The (0001) facet of TaGeSi (P3212) (6.7 Å thick film) was studied in PBEsol, where its WF equals 4.32 eV.
The (110) facet of body-centered cubic Au (9.3 Å thick film) was studied in PW91, where its WF equals 5.10 eV. Experiment gives Au (fcc, Fm-3m) a work function of 5.2 eV (single crystal, (110) face).
Within PBEsol, a (001)-oriented film of CoRu (about 12 Å thick, with manganese in place of the outermost ruthenium) is found to have a WF of 4.74 eV.
The (010) facet of AgGaSeTe (Cm) (5.9 Å thick film) was studied in PBEsol (remark: doubtful: the cells may differ in a second way, such as a distortion that only some of them made, so their differences needn't come from the stated change), where its WF equals 4.67 eV.
The (001) facet of rock-salt ZrN (Fm-3m) (9.2 Å thick film) was studied in PBE, where its WF equals 2.19 eV. When ZrN (Fm-3m) is measured, the work function is 3.9 eV.
Within PBE, the (010) facet of NiCuAl (Imm2) (5.0 Å thick film) is found to have a WF of 4.41 eV.
The (001) facet of Cu2Sb (P4/nmm) (18.4 Å thick film) was studied in PBEsol+D3(BJ), where its WF equals 4.49 eV.
Within RPBE, the (111) facet of Co (Fm-3m) (10.1 Å thick film) is found to have a WF of 4.83 eV. Experiment gives Co (fcc, Fm-3m) a work function of 5 eV.
A (001)-oriented film of CaBi2 (thickness ≈ 9 Å) was studied in vdW-DF-cx, where its WF equals 3.68 eV.
The (111) facet of CaF2-type NiSi2 (12.6 Å thick film) was studied in PBE, where its WF equals 4.56 eV. Experimentally, NiSi2 (Fm-3m) has a work function of 5.03 eV.
Within PBE, the (11-20) surface of SbAs (R3m) (8.1 Å film) (remark: doubtful) is found to have a WF of 4.43 eV.
Within PBE, a (110)-oriented film of Ta (thickness ≈ 14 Å) is found to have a WF of 4.74 eV.
Within PBEsol, a (110) film of W (about 11 Å thick, with Ti for the outermost W) is found to have a WF of 4.51 eV.
Within PBEsol, the (11-20) facet of MoP (P-6m2) (8.0 Å thick film) is found to have a WF of 4.59 eV.
The (001) facet of orthorhombic NiSi (Pnma) (5.5 Å thick film) was studied in PBE, where its WF equals 4.17 eV. In experiments on NiSi (Pnma), the work function is 4.82 eV.
Within PBE, the (010) facet of ZrTi2N3 (Immm) (8.7 Å thick film) is found to have a WF of 2.62 eV.